{"compound": "ZrTiB4", "space_group": "Immm", "method": "DFT (PBEsol)", "calculated Eg [eV]": 0.00}
{"compound": "trigonal N3 Y2 Zr1", "space_group": "P-3m1", "system": "external pressure of 16 GPa", "method": "DFT (PBEsol)", "calculated Eg [eV]": 0.00}
{"compound": "trigonal Ca1 F6 La1 Na1", "space_group": "P3", "system": "under biaxial strain of -2% in the (0001) plane", "method": "DD-RSH-CAM", "calculated Eg [eV]": 13.58}
{"compound": "orthorhombic ordered Rb0.5Li0.5Br", "space_group": "Immm", "system": "external pressure of 3 GPa", "method": "HSE06 hybrid DFT", "calculated Eg [eV]": 5.58}
{"compound": "cubic C1 Hf3 N3 Zr1", "space_group": "Pm-3m", "system": "+1.6% biaxial (110) strain at constant perpendicular cell length", "method": "r2SCAN meta-GGA", "calculated Eg [eV]": 0.00}
{"compound": "orthorhombic Cl2 Li1 O4 Sb3", "space_group": "Amm2", "method": "PBE0", "calculated Eg [eV]": 3.64}
{"compound": "BeTe", "space_group": "F-43m", "system": "+1.2% biaxial strain in the (110) plane", "experimental value": "unstrained BeTe (F-43m): band gap 2.8 eV", "method": "WC", "calculated Eg [eV]": 1.77}
{"compound": "quaternary Heusler MnCoNiSn", "space_group": "F-43m", "system": "+1% biaxial strain in the (001) plane, other dimensions held", "method": "HISS", "calculated Eg [eV]": 0.00}
{"compound": "tetragonal Hf1 N2 Zn1", "space_group": "I-42d", "system": "+2.4% biaxial (001) strain at constant perpendicular cell length", "method": "HSE06 hybrid DFT", "calculated Eg [eV]": 3.32}
{"compound": "tetragonal Cd1 Fe2 Y3", "space_group": "P4/mmm", "method": "r2SCAN meta-GGA", "remark": "doubtful: it relaxed to a cell whose proportions differ from the given one's by over 8%", "calculated Eg [eV]": 0.00}
{"compound": "rhombohedral Rb1 Rh1 Se2", "space_group": "R3m", "method": "QSGW", "calculated Eg [eV]": 2.08}
{"compound": "orthorhombic Nb11 Os1", "space_group": "Immm", "method": "DFT (PBEsol)", "calculated Eg [eV]": 0.00}